Task: estimate the DFT-HSE06 result for chalcopyrite CuGaSe2 (I-42d).
Answer: net magnetic moment μ 0.00 Bohr magnetons per atom

Q: What does r2SCAN+rVV10 give for Ba₂CdTe₃ (Pnma, orthorhombic)?
A: The net magnetic moment μ is 0.00 Bohr magnetons per atom.

Task: estimate the DFT-r2SCAN result for Fe3Al8 (C2/c).
Answer: net magnetic moment μ 0.00 Bohr magnetons per atom

Task: estimate the DFT-r2SCAN result for Ir₃Sn₇ (Im3̄m, cubic).
Answer: net magnetic moment μ 0.00 Bohr magnetons per atom

Q: What does DFT-r2SCAN give for Y₂RhGa₃ (Cm, monoclinic)?
A: The net magnetic moment μ is 0.00 Bohr magnetons per atom.

Task: estimate the r2SCAN+U result for MnP₃O₉ (Cc, monoclinic) (remark: the magnetic order is undecided).
Answer: net magnetic moment μ 0.10 Bohr magnetons per atom

Q: What does DFT-r2SCAN give for NbCoSn (F4̄3m, cubic)?
A: The net magnetic moment μ is 0.00 Bohr magnetons per atom.

Task: estimate the DFT-r2SCAN result for CaNi₄As₃ (P4/mmm, tetragonal).
Answer: net magnetic moment μ 0.00 Bohr magnetons per atom